Calculated properties

| Formula | Symmetry | Theory | V/N [Å³ per atom] |
|---|---|---|---|
| Ca2NF | I41/amd | DFT (r2SCAN) | 15 |
| In3ZnRh3 | R-3m | DFT (r2SCAN) | 18 |
| VTl2RbSe4 | I-42m | r²SCAN+rVV10 | 30 |
| BiIn2Pt3 | Cmcm | DFT (r2SCAN) | 21 |